DFT results

When tetrakis(dimethylamido)hafnium adsorbed on a full inhibitor layer of 1,2-ethanedithiol (bound by ethanedithiol + NH2* → C2H5S2* + NH3; 3.4 per nm²) on a-Si3N4 slab terminated by NH2 (4.3 nm⁻²) and NH (4.3 nm⁻²) (1.16 nm² periodic slab model) is calculated with transition-state theory on rev-vdW-DF2//r2SCAN+rVV10 (remark: not checked against measurements; one patch of a glass that a learned potential made; the reference layer relaxed to a lower form; the slab has a lower form; with estimated vibrations), the log10[k_des,mol (s⁻¹)] at 150 °C is 11.8.
When H2 adsorbed on Cu2O(100) with 5.6 bridging OH per nm² (a model of copper's native oxide), carrying the product of Mo(C6H6)2 → C12H11Mo* + H* (by C-H scission) (1.43 nm² periodic slab model) is calculated with transition-state theory on r2SCAN+rVV10 (remark: not checked against measurements; the precursor's own reaction is doubtful), the log10[k_des,mol (s⁻¹)] at 350 °C is 13.1 and the log10[k_des,mol (s⁻¹)] at 450 °C is 13.1.
We ran transition-state theory on optB88-vdW//r2SCAN+rVV10 on tricarbonyl(trimethylenemethane)ruthenium adsorbed on a full inhibitor layer of butanal (bound by butanal → C4H7O* + ½ H2; 6.1 per nm²) on bare Co(0001) (1.47 nm² cell) (remark: not checked against measurements; with estimated vibrations) and found that its log10[k_des,mol (s⁻¹)] at 150 °C is 12.9.
We ran transition-state theory on optB88-vdW//r2SCAN+rVV10 on tricarbonyl(1,3-cyclohexadiene)ruthenium adsorbed on a full inhibitor layer of 3-hexyne (bound by hexyne → C6H9* + ½ H2; 2.7 per nm²) on pristine Cu(111) (1.48 nm² periodic slab model) (remark: not checked against measurements; with estimated vibrations) and found that its log10[k_des,mol (s⁻¹)] at 150 °C is 11.6 and its log10[k_des,mol (s⁻¹)] at 250 °C is 12.9.